glassy GeSiTeSe (atomic ratio Ge:Si:Te:Se = 20:30:19:31)
functional: r2SCAN+rVV10
remark: a learned potential made the glass; this method failed its lab check; its conductivities tend to be low
Allen-Feldman thermal conductivity (100 K): 0.140 W/(m K)
Allen-Feldman thermal conductivity (150 K): 0.150 W/(m K)
Allen-Feldman thermal conductivity (200 K): 0.155 W/(m K)
Allen-Feldman thermal conductivity (250 K): 0.158 W/(m K)
Allen-Feldman thermal conductivity (400 K): 0.161 W/(m K)
Allen-Feldman thermal conductivity (500 K): 0.162 W/(m K)